DFT results

1. 6-fold site of α-AlF3(01-12), reaction Al* + 3 F* + Htfac(g) → Al vacancy + AlF2(tfac)(g) + HF(g) (tfac = trifluoroacetylacetonate) at a top Al atom (originally bonded to 6 F), simulation cell with a 1.92 nm² cross-section parallel to the surface: HSE06-D3(BJ)//r2SCAN+rVV10 (remark: r2SCAN+rVV10 missed its lab check on which materials etch) overall reaction energy per atom removed 4.27 eV
2. surface-fluorinated monoclinic ZrO2(-111) (F coverage: 18.0 atoms/nm²), reaction Zr* + 4 F* + 4 CH3COOH(g) → Zr vacancy + Zr(CH3COO)4(g) + 4 HF(g) at a top Zr atom (originally bonded to 6 F; already out on the surface, 6.4 Å from its lattice site), for a reconstructed variant of the surface, lateral cell area 1.33 nm²: ωB97M-V//r2SCAN+rVV10 (remark: r2SCAN+rVV10 missed its lab check on which materials etch; the surface has many rebuilt forms, and lower ones may exist; the surface is metastable, as it has a lower form) overall reaction energy per atom removed 2.86 eV